First-principles data

formula, system, theory, remark, "adsorption energy prior to reaction, negative for binding [eV]"
α-cristobalite SiO2(101) with 4.9 single silanols per nm², "reaction O-Ta(NMe2)4* + OH → O-Ta(NMe2)3(OH)* + NMe2 (ligand's substitution by a radical; following O-H* + Ta(NMe2)5 → O-Ta(NMe2)4* + HNMe2; the grafted Ta is bonded to one O of the surface), 1.63 nm² cell", ωB97M-V//r2SCAN+rVV10, not checked against measurements; an electron probably moves on adsorption; the surface has already gained unpaired spins, -2.67